At the r2SCAN level, an O atom (bonded to 2 Ga and 1 Zn; 3.88 Å from the defect) at interstitial H (charge +1; as a hydroxyl; nearest metals Ga at 2.4 Å, Ga at 2.5 Å, Zn at 2.8 Å, Zn at 2.9 Å and Zn at 3.3 Å) in amorphous ternary oxide containing gallium and zinc in a mole ratio of 2 to 1 (remark: not checked against measurements; a learned potential made the glass; includes a lasting rearrangement of the glass; without the cell's charged background, about 0.2 eV higher per unit of positive charge; with the core hole its sign may differ) shows an initial-state O 1s binding-energy shift (relative to its element's mean in the defect-free film) of 0.32 eV and an initial-state O 1s binding-energy shift (relative to the same atom without the defect) of 0.08 eV. According to HSE06 on r2SCAN geometries, a Ga atom (bonded to 4 O; 3.90 Å from the defect) at interstitial H (charge -1; as H on metal; nearest metals Zn at 1.6 Å, Zn at 1.8 Å, Zn at 2.8 Å, Zn at 3.2 Å and Ga at 3.3 Å) in amorphous ternary oxide containing gallium and zinc in a mole ratio of 1 to 2 (remark: such values missed their lab check; a learned potential made the glass; usually not the lowest form at this charge; includes a lasting rearrangement of the glass; the sign means little, as η is near 1) has a quadrupole coupling C_Q of ⁷¹Ga of -15.9 MHz.